formula & space group & system & functional & density of states within about 0.2 eV of the Fermi level [states/eV per atom] \\
\hline
InAlSb2 & Cm & +1% biaxial strain in the (100) plane, other dimensions held & r2SCAN meta-GGA & 0.418 \\